Computed values

Fm-3m NbN(100) on I4/mmm TiH2(101)
functional: r2SCAN+rVV10
work of separation: 1.99 J/m²
shortest distance across: 1.94 Å
contact potential: -0.923 eV

cubic KMgF₃(100)/TiO₂(100) [P4₂/mnm] interface
functional: r2SCAN+rVV10
work of separation: 0.601 J/m²
shortest distance across: 1.90 Å
interface dipole: -0.973 eV

Pm-3m YMg(100) on P6/mmm LaGa2(10-12)
functional: r2SCAN+rVV10
work of separation: 2.34 J/m²
shortest distance across: 2.81 Å
contact potential: -1.09 eV

P42/mnm GeO2(110) on P42/mnm MgH2(110), fit 2
functional: r2SCAN+rVV10
work of separation: 2.26 J/m²
shortest distance across: 1.71 Å
interface dipole: 1.81 eV

orthorhombic SrGd₂O₄(100)/zircon-type HfSiO₄(100) interface
functional: r2SCAN+rVV10
work of separation: 1.14 J/m²
shortest distance across: 2.10 Å
interface dipole: -3.02 eV

orthorhombic SrSnO₃(010)/cubic ZnSe(100) interface, coincidence cell 2
functional: r2SCAN+rVV10
work of separation: 1.21 J/m²
shortest distance across: 1.92 Å
interface dipole: 0.244 eV

Pm-3m FeRh(100) on Fm-3m CaSe(100)
functional: r2SCAN+rVV10
remark: this method failed a lab check: work of separation
work of separation: 1.55 J/m²

fcc Cu(100)/monoclinic Ni₃Sn₄(100) interface
functional: r2SCAN+rVV10
work of separation: 2.64 J/m²
shortest distance across: 2.40 Å
contact potential: 0.279 eV

cubic LaB₆(111)/cubic MgPd(111) interface
functional: r2SCAN+rVV10
work of separation: 2.01 J/m²
shortest distance across: 2.16 Å
contact potential: -0.587 eV

P-3m1 MgBr2(0001) on I-42m Ag2BaGeS4(100)
functional: r2SCAN+rVV10
work of separation: 0.174 J/m²
shortest distance across: 3.52 Å
interface dipole: -0.226 eV

tetragonal CuMnAs(001)/cubic SrTiO₃(100) interface
functional: r2SCAN+rVV10
remark: this method failed a lab check: work of separation
work of separation: 2.26 J/m²

L21 Co₂FeAl(100)/tetragonal PrOCl(001) interface
functional: r2SCAN+rVV10
remark: this method failed a lab check: work of separation
work of separation: 0.634 J/m²

antifluorite Ir₂P(100)/rock-salt MgO(100) interface, coincidence cell 2
functional: r2SCAN+rVV10
remark: this method failed a lab check: work of separation
work of separation: 1.22 J/m²

cubic ZnS(111)A/rhombohedral NaHoS₂(0001) interface, coincidence cell 3
functional: r2SCAN+rVV10
work of separation: 0.891 J/m²
shortest distance across: 2.49 Å
interface dipole: 3.01 eV

Fm-3m BaSe(100) on Fm-3m Mg2Sn(110), fit 2
functional: r2SCAN+rVV10
work of separation: 0.485 J/m²
shortest distance across: 2.75 Å
interface dipole: -1.26 eV

cubic ZnS(100)/orthorhombic BaI₂(100) interface
functional: r2SCAN+rVV10
work of separation: 0.941 J/m²
shortest distance across: 2.64 Å
interface dipole: 1.63 eV